Calculated properties

r2SCAN gives the Ta_Hf-La_Hf associate in HfZrO₄ (HZO) (Pc) (ordered alloy structure) (remark: some electrons of La_Hf–Ta_Hf(-4) may be the host's own; some electrons of Ta_Hf(-3) may be the host's own) a binding energy of the complex for La_Hf⁻ + Ta_Hf³⁻ ⇌ (La_Hf–Ta_Hf)⁴⁻ (positive = bound) of -0.12 eV.

HSE06 gives the V_Ti-V_O associate in anatase titania a binding energy of the complex for V_O²⁺ + V_Ti⁴⁻ ⇌ (V_O–V_Ti)²⁻ (positive = bound) of 1.47 eV.

HSE06 predicts that Cl on O's site next to Mg on Zr's site in monoclinic ZrO2 (P21/c) has a binding energy of the complex for EF = Ev + Eg/2 (positive = bound) of 1.66 eV, a binding energy of the complex for n-type limit, EF = Ec (positive = bound) of 1.22 eV and a binding energy of the complex for neutral defects (positive = bound) of 4.68 eV.

HSE06 gives the V_As-Cu_Ga associate in ZB gallium(III) arsenide (remark: the host may rearrange around Cu_Ga–v_As(-3); v_As can rearrange into a lower defect) a binding energy of the complex for n-type limit, EF = Ec (positive = bound) of 0.19 eV.